Relaxed structures from a DFT study of S on Al's site at the 1/2⟨110⟩ 60° dislocation in Al (Fm-3m)

They can include metastable forms and reference structures, such as a clean host or a free molecule. Learned potentials proposed many of the starting structures, and made any amorphous part.

The defect in the perfect supercell (Al242S), relaxed in PBEsol with the first 33 atoms held:
243
Lattice="22.1298 0 1.4196 12.2943 20.8642 1.4196 0 0 8.5178" pbc="T T T"
Al 7.377 6.955 1.42
Al 13.934 9.273 1.42
Al 9.836 6.955 2.839
Al 6.557 9.273 2.839
Al 26.228 9.273 2.839
Al 18.032 11.591 2.839
Al 22.949 11.591 2.839
Al 19.671 13.91 2.839
Al 21.31 16.228 2.839
Al 7.377 6.955 4.259
Al 13.934 9.273 4.259
Al 20.491 11.591 4.259
Al 22.13 13.91 4.259
Al 9.836 6.955 5.679
Al 6.557 9.273 5.679
Al 26.228 9.273 5.679
Al 18.032 11.591 5.679
Al 22.949 11.591 5.679
Al 19.671 13.91 5.679
Al 21.31 16.228 5.679
Al 7.377 6.955 7.098
Al 13.934 9.273 7.098
Al 20.491 11.591 7.098
Al 22.13 13.91 7.098
Al 9.836 6.955 8.518
Al 6.557 9.273 8.518
Al 26.228 9.273 8.518
Al 18.032 11.591 8.518
Al 22.949 11.591 8.518
Al 19.671 13.91 8.518
Al 21.31 16.228 8.518
Al 20.491 11.591 9.937
Al 22.13 13.91 9.937
Al 2.455 0.007 1.415
Al 7.384 0.002 1.418
Al 12.296 -0.002 1.416
Al 4.1 2.327 1.425
Al 9.022 2.322 1.419
Al 13.932 2.323 1.407
Al 18.867 2.301 1.385
Al 5.738 4.643 1.42
Al 10.658 4.639 1.415
Al 15.571 4.638 1.411
Al 12.292 6.954 1.418
Al 17.215 6.956 1.415
Al 9.015 9.275 1.419
Al 10.65 11.59 1.425
Al 15.573 11.592 1.418
Al 12.292 13.906 1.429
Al 13.931 16.23 1.423
Al 12.31 20.859 1.439
Al 4.932 0.004 2.837
Al 9.838 0 2.839
Al 1.645 2.33 2.843
Al 6.564 2.325 2.84
Al 11.477 2.32 2.834
Al 16.397 2.318 2.818
Al 21.307 2.31 2.825
Al 3.285 4.645 2.847
Al 8.199 4.636 2.839
Al 13.118 4.64 2.835
Al 18.039 4.625 2.819
Al 22.956 4.637 2.844
Al 4.92 6.963 2.84
Al 14.752 6.953 2.833
Al 19.676 6.952 2.839
Al 24.593 6.957 2.845
Al 11.476 9.271 2.841
Al 16.396 9.273 2.838
Al 21.314 9.271 2.837
Al 8.195 11.592 2.84
Al 13.113 11.586 2.842
Al 27.862 11.586 2.842
Al 9.831 13.909 2.845
Al 14.753 13.913 2.846
Al 24.588 13.904 2.842
Al 29.502 13.907 2.841
Al 11.466 16.234 2.838
Al 16.394 16.225 2.84
Al 26.232 16.223 2.842
Al 18.032 18.544 2.842
Al 22.949 18.544 2.84
Al 27.859 18.535 2.843
Al 29.531 20.857 2.799
Al 31.135 16.215 2.851
Al 13.111 18.546 2.873
Al 32.79 18.537 2.856
Al 31.97 20.861 4.149
Al 2.495 0.012 4.242
Al 18.859 2.327 4.236
Al 15.579 4.633 4.247
Al 30.336 18.551 4.249
Al 27.06 20.862 4.237
Al 7.383 0.002 4.258
Al 22.121 0.014 4.279
Al 4.107 2.333 4.26
Al 9.019 2.32 4.258
Al 13.94 2.318 4.252
Al 5.741 4.644 4.257
Al 10.657 4.639 4.258
Al 20.5 4.635 4.256
Al 12.296 6.955 4.256
Al 17.215 6.954 4.254
Al 22.131 6.961 4.264
Al 9.018 9.274 4.261
Al 18.856 9.274 4.258
Al 23.771 9.279 4.26
Al 10.649 11.588 4.26
Al 15.576 11.588 4.26
Al 25.403 11.59 4.26
Al 12.294 13.899 4.262
Al 17.212 13.911 4.26
Al 27.043 13.908 4.263
Al 13.931 16.226 4.26
Al 18.85 16.227 4.26
Al 23.769 16.223 4.258
Al 28.68 16.225 4.266
Al 15.572 18.547 4.261
Al 20.49 18.543 4.258
Al 25.41 18.539 4.257
Al 19.645 0.021 5.52
Al 0.106 0.036 5.66
Al 4.931 0.005 5.686
Al 9.838 0.001 5.678
Al 14.762 -0.001 5.669
Al 1.653 2.34 5.689
Al 6.562 2.32 5.679
Al 11.478 2.322 5.677
Al 16.396 2.317 5.665
Al 21.321 2.332 5.67
Al 3.285 4.649 5.684
Al 8.197 4.638 5.677
Al 13.114 4.639 5.672
Al 18.036 4.632 5.668
Al 22.957 4.641 5.685
Al 4.919 6.959 5.68
Al 14.754 6.955 5.673
Al 19.677 6.954 5.672
Al 24.595 6.96 5.682
Al 11.476 9.272 5.677
Al 16.395 9.273 5.677
Al 21.313 9.27 5.679
Al 8.193 11.591 5.679
Al 13.115 11.589 5.678
Al 27.863 11.588 5.681
Al 9.826 13.899 5.68
Al 14.754 13.908 5.682
Al 24.591 13.906 5.677
Al 29.501 13.904 5.689
Al 11.476 16.197 5.665
Al 16.39 16.228 5.683
Al 26.227 16.22 5.683
Al 31.136 16.227 5.683
Al 18.035 18.544 5.683
Al 22.948 18.542 5.677
Al 27.87 18.537 5.676
Al 32.772 18.549 5.705
Al 13.1 18.557 5.7
Al 24.593 20.861 5.671
Al 29.501 20.858 5.657
Al 2.481 0.009 7.107
Al 7.381 -0.001 7.098
Al 12.299 0 7.094
Al 4.11 2.327 7.101
Al 9.02 2.32 7.097
Al 13.934 2.321 7.093
Al 18.867 2.335 7.088
Al 5.741 4.645 7.103
Al 10.657 4.64 7.094
Al 15.574 4.635 7.091
Al 20.502 4.657 7.097
Al 12.293 6.955 7.096
Al 17.212 6.951 7.095
Al 22.14 6.958 7.103
Al 9.015 9.278 7.1
Al 18.854 9.272 7.097
Al 23.773 9.275 7.1
Al 10.652 11.589 7.101
Al 15.573 11.591 7.098
Al 25.407 11.591 7.099
Al 12.297 13.899 7.109
Al 17.211 13.912 7.1
Al 27.044 13.905 7.102
Al 13.929 16.227 7.101
Al 18.849 16.227 7.101
Al 23.773 16.222 7.097
Al 28.684 16.22 7.105
Al 20.491 18.545 7.098
Al 25.412 18.544 7.094
Al 30.319 18.535 7.094
Al 15.574 18.552 7.1
Al 4.924 0.004 8.524
Al 9.84 0 8.514
Al 14.746 0 8.51
Al 1.654 2.332 8.527
Al 6.562 2.322 8.52
Al 11.477 2.323 8.512
Al 16.407 2.306 8.497
Al 21.322 2.35 8.519
Al 3.283 4.643 8.528
Al 8.197 4.637 8.517
Al 13.116 4.637 8.514
Al 18.03 4.648 8.509
Al 22.956 4.639 8.525
Al 4.92 6.958 8.521
Al 14.751 6.957 8.511
Al 19.675 6.964 8.515
Al 24.594 6.96 8.526
Al 11.471 9.274 8.519
Al 16.393 9.272 8.515
Al 21.313 9.273 8.517
Al 8.193 11.591 8.52
Al 13.114 11.591 8.518
Al 27.861 11.59 8.518
Al 9.827 13.895 8.525
Al 14.752 13.91 8.524
Al 24.586 13.904 8.516
Al 29.496 13.902 8.524
Al 11.473 16.203 8.524
Al 16.39 16.232 8.521
Al 26.23 16.217 8.518
Al 31.129 16.202 8.526
Al 32.778 18.447 8.513
Al 13.114 18.549 8.523
Al 18.03 18.546 8.522
Al 22.952 18.546 8.517
Al 27.851 18.529 8.516
Al 29.494 20.849 8.502
S 32.273 20.685 9.314
Al 20.501 4.647 9.941
Al 22.136 6.955 9.941
Al 18.853 9.271 9.939
Al 23.771 9.272 9.94
Al 25.407 11.588 9.938
Al 17.213 13.912 9.941
Al 27.043 13.904 9.943
Al 18.849 16.227 9.935
Al 23.771 16.222 9.938
Al 28.685 16.227 9.941
Al 15.569 18.549 9.94
Al 20.492 18.544 9.937
Al 25.402 18.544 9.933
Al 30.3 18.522 9.94

The defect in the perfect supercell (Al242S), relaxed in PBEsol with the first 39 atoms held:
243
Lattice="22.1298 0 1.4196 12.2943 20.8642 1.4196 0 0 8.5178" pbc="T T T"
Al 7.377 6.955 1.42
Al 9.016 9.273 1.42
Al 8.196 4.637 2.839
Al 9.836 6.955 2.839
Al 6.557 9.273 2.839
Al 11.475 9.273 2.839
Al 18.032 11.591 2.839
Al 22.949 11.591 2.839
Al 19.671 13.91 2.839
Al 21.31 16.228 2.839
Al 7.377 6.955 4.259
Al 9.016 9.273 4.259
Al 20.491 11.591 4.259
Al 25.408 11.591 4.259
Al 22.13 13.91 4.259
Al 8.196 4.637 5.679
Al 9.836 6.955 5.679
Al 6.557 9.273 5.679
Al 11.475 9.273 5.679
Al 18.032 11.591 5.679
Al 22.949 11.591 5.679
Al 19.671 13.91 5.679
Al 21.31 16.228 5.679
Al 7.377 6.955 7.098
Al 9.016 9.273 7.098
Al 20.491 11.591 7.098
Al 25.408 11.591 7.098
Al 22.13 13.91 7.098
Al 8.196 4.637 8.518
Al 9.836 6.955 8.518
Al 6.557 9.273 8.518
Al 11.475 9.273 8.518
Al 18.032 11.591 8.518
Al 22.949 11.591 8.518
Al 19.671 13.91 8.518
Al 21.31 16.228 8.518
Al 20.491 11.591 9.937
Al 25.408 11.591 9.937
Al 22.13 13.91 9.937
Al 0.011 0.018 0.018
Al 2.449 0.002 1.43
Al 7.374 0 1.42
Al 4.095 2.321 1.424
Al 9.016 2.32 1.42
Al 13.937 2.31 1.416
Al 18.862 2.419 1.426
Al 5.733 4.643 1.421
Al 10.659 4.637 1.417
Al 15.58 4.636 1.416
Al 12.296 6.951 1.418
Al 17.21 6.966 1.409
Al 13.934 9.273 1.42
Al 10.653 11.592 1.421
Al 15.57 11.592 1.421
Al 12.295 13.913 1.423
Al 13.931 16.231 1.427
Al 4.914 0.003 2.847
Al 1.637 2.327 2.843
Al 6.559 2.322 2.841
Al 11.472 2.32 2.834
Al 16.411 2.304 2.816
Al 21.319 2.331 2.846
Al 3.28 4.645 2.834
Al 13.118 4.636 2.834
Al 22.953 4.645 2.833
Al 4.916 6.958 2.84
Al 14.753 6.955 2.836
Al 19.681 6.966 2.838
Al 24.593 6.96 2.834
Al 16.392 9.275 2.84
Al 21.314 9.274 2.838
Al 26.229 9.274 2.838
Al 8.193 11.594 2.839
Al 13.112 11.592 2.842
Al 27.863 11.589 2.838
Al 9.829 13.91 2.847
Al 14.753 13.911 2.846
Al 24.587 13.905 2.838
Al 29.496 13.905 2.835
Al 16.392 16.225 2.847
Al 26.223 16.214 2.833
Al 31.134 16.206 2.84
Al 18.028 18.542 2.84
Al 22.945 18.545 2.838
Al 27.853 18.523 2.827
Al 32.766 18.528 2.849
Al 24.576 20.86 2.831
Al 0.005 0.007 2.863
Al 18.033 4.669 2.853
Al 11.469 16.233 2.851
Al 13.109 18.549 2.854
Al 29.406 20.825 2.854
Al 18.866 2.316 4.232
Al 22.136 6.961 4.248
Al 2.446 0.002 4.282
Al 7.374 0.001 4.26
Al 4.097 2.325 4.261
Al 9.018 2.322 4.26
Al 13.936 2.317 4.256
Al 5.737 4.641 4.26
Al 10.657 4.638 4.258
Al 15.577 4.637 4.258
Al 20.501 4.638 4.255
Al 12.295 6.954 4.258
Al 17.212 6.966 4.255
Al 13.931 9.276 4.259
Al 18.858 9.277 4.258
Al 23.773 9.276 4.256
Al 10.651 11.59 4.26
Al 15.575 11.591 4.26
Al 12.292 13.91 4.264
Al 17.211 13.908 4.263
Al 27.041 13.904 4.256
Al 13.927 16.233 4.272
Al 18.85 16.225 4.26
Al 23.767 16.221 4.26
Al 28.68 16.222 4.252
Al 15.566 18.547 4.266
Al 20.487 18.545 4.26
Al 25.4 18.53 4.258
Al 30.316 18.531 4.267
Al 22.124 20.862 4.259
Al 27.014 20.851 4.275
Al 31.993 20.844 4.424
Al 16.396 2.317 5.644
Al 4.915 0.002 5.683
Al 9.828 -0.001 5.68
Al 1.648 2.329 5.676
Al 6.557 2.32 5.678
Al 11.475 2.321 5.675
Al 21.301 2.313 5.69
Al 3.275 4.642 5.675
Al 13.114 4.639 5.677
Al 18.041 4.632 5.679
Al 22.957 4.64 5.671
Al 4.919 6.96 5.676
Al 14.755 6.951 5.672
Al 19.676 6.956 5.672
Al 24.594 6.957 5.673
Al 16.394 9.278 5.677
Al 21.311 9.272 5.678
Al 26.233 9.274 5.677
Al 8.193 11.593 5.682
Al 13.111 11.592 5.68
Al 27.866 11.585 5.677
Al 9.83 13.912 5.679
Al 14.754 13.912 5.685
Al 24.587 13.901 5.677
Al 29.505 13.902 5.674
Al 11.467 16.239 5.699
Al 16.389 16.224 5.683
Al 26.222 16.218 5.67
Al 31.137 16.229 5.681
Al 13.108 18.547 5.703
Al 18.03 18.545 5.684
Al 22.943 18.539 5.677
Al 27.861 18.534 5.674
Al 32.777 18.538 5.703
Al 29.517 20.85 5.657
Al 24.575 20.86 5.679
Al 19.668 0.003 5.793
Al 2.466 0.001 7.106
Al 7.372 0 7.102
Al 17.197 0.003 7.077
Al 22.102 0.008 7.142
Al 4.106 2.322 7.103
Al 9.014 2.32 7.099
Al 13.939 2.314 7.094
Al 18.847 2.328 7.08
Al 5.736 4.644 7.098
Al 10.659 4.638 7.101
Al 15.577 4.633 7.094
Al 20.502 4.65 7.086
Al 12.295 6.952 7.095
Al 17.215 6.959 7.089
Al 22.135 6.958 7.096
Al 13.934 9.272 7.1
Al 18.856 9.275 7.094
Al 23.774 9.278 7.096
Al 10.654 11.592 7.098
Al 15.571 11.594 7.098
Al 12.292 13.909 7.103
Al 17.215 13.911 7.1
Al 27.043 13.907 7.092
Al 13.935 16.227 7.107
Al 18.849 16.226 7.103
Al 23.77 16.221 7.098
Al 28.682 16.226 7.092
Al 15.574 18.542 7.111
Al 20.484 18.543 7.098
Al 25.407 18.537 7.091
Al 30.33 18.553 7.111
Al 27.052 20.856 7.102
Al 4.913 0.001 8.522
Al 9.832 0.001 8.517
Al 1.656 2.336 8.52
Al 6.554 2.319 8.518
Al 11.477 2.318 8.513
Al 16.395 2.314 8.511
Al 21.336 2.344 8.516
Al 3.278 4.648 8.517
Al 13.119 4.63 8.514
Al 22.952 4.638 8.513
Al 18.036 4.662 8.511
Al 4.921 6.96 8.52
Al 14.755 6.954 8.512
Al 19.68 6.971 8.51
Al 24.594 6.96 8.512
Al 16.392 9.274 8.518
Al 21.314 9.275 8.516
Al 26.229 9.277 8.517
Al 8.193 11.591 8.519
Al 13.113 11.592 8.521
Al 27.865 11.592 8.516
Al 9.831 13.899 8.521
Al 14.755 13.909 8.526
Al 24.587 13.906 8.515
Al 29.5 13.908 8.513
Al 11.475 16.217 8.527
Al 16.389 16.228 8.522
Al 26.224 16.221 8.506
Al 31.135 16.217 8.514
Al 18.03 18.542 8.523
Al 22.946 18.543 8.514
Al 27.852 18.531 8.507
Al 13.099 18.558 8.541
Al 24.584 20.861 8.511
Al 32.768 18.564 8.554
S 19.374 0.185 9.152
Al 20.509 4.663 9.928
Al 22.141 6.964 9.93
Al 18.854 9.275 9.935
Al 23.775 9.275 9.937
Al 17.213 13.91 9.94
Al 27.042 13.904 9.929
Al 18.849 16.225 9.941
Al 23.766 16.219 9.933
Al 28.681 16.225 9.928
Al 15.571 18.544 9.944
Al 20.487 18.546 9.939
Al 25.396 18.536 9.934
Al 30.313 18.513 9.934
Al 27.026 20.854 9.927
